First-principles data

[GGA-PBEsol] triclinic CrZnPO5 (P-1): largest single-site spin moment (m_max) = 2.362 Bohr magnetons
[r²SCAN-L] BaNi2Ge (P63/mmc) (remark: doubtful: it includes the strain energy of another functional's geometry): formation energy per atom = -0.4 eV per atom
[GGA-PBEsol] KNaLiLaI6 (R3): bulk modulus = 14 GPa
[v2-sregTM] Ti3In (Fm-3m): DOS near EF (about ±0.2 eV) = 1.107 states/eV per atom, mean Fermi speed = 2.199 10⁵ m/s, spin polarization near the Fermi level = -18.18 %, largest single-site spin moment (m_max) = 1.115 Bohr magnetons
[r²SCAN] Sc3N2 (R-3m), S substituting for N, 1 in 14: lattice parameter along the a axis = 3.249 angstrom, c-axis length = 24.14 angstrom, average bond length at the dopant site (6 nearest neighbors) = 2.442 angstrom, volume change per atom = 2.569 %
[LDA] orthorhombic ZnLaGe (Cmcm): DOS near EF (about ±0.4 eV) = 0.577 states/eV per atom
[optB88-vdW] Pb4Sn3Se2Te5 (Cm), neutral Te vacancy (site 3 of 5), 42-atom cell, from the pure elements (remark: doubtful: it includes the strain energy of another functional's geometry): defect formation energy = 2.0 eV
[r²SCAN+SOC] monoclinic RuHf2Si2 (C2/m), neutral missing Hf atom (16-fold site), 30-atom supercell: DOS near EF (about ±0.4 eV) = 0.479 states/eV per atom
[GGA-PBEsol] SrOs2O6 (P-31m), (10-11) surface, 6.8 Å film: ionisation energy = 4.1 eV
[GGA-PBEsol] Cd5Zn2S6Se (R3m), neutral Se interstitial, 42-atom cell, from the pure elements: defect formation energy = 1.9 eV
[HSE] Co5Si (P4/mmm), (110) surface, 3.6 Å film (remark: doubtful: it includes the strain energy of another functional's geometry): surface energy = 1.7 J/m2
[PBEsol+DMFT] rhombohedral In3TiMg2S8 (R-3m), Bi-on-Mg substitution, sublattice concentration 1/4: largest long-lived d-shell local moment in the paramagnetic state = 1.101 Bohr magnetons, highest instantaneous on-site magnetic moment of the d electrons = 1.672 Bohr magnetons
[PET-OMAD-S (machine-learned potential)] orthorhombic GaZr2Y (Cmcm): average volume per atom = 23 Å³ per atom
[HSE] La4SbTe3 (C2/m): DOS near EF (about ±0.4 eV) = 0.446 states/eV per atom
[MACE-MPA-0 (machine-learned potential)] HfTi3V2Ta4C10 (Pm): formation energy per atom = -0.7 eV per atom
[GGA-PBEsol] cubic MnCr2Ti (F-43m), neutral missing Ti atom, 32-atom supercell: DOS near EF (about ±0.4 eV) = 0.897 states/eV per atom, spin polarization near the Fermi level = -0.47 %, largest single-site spin moment (m_max) = 0.300 Bohr magnetons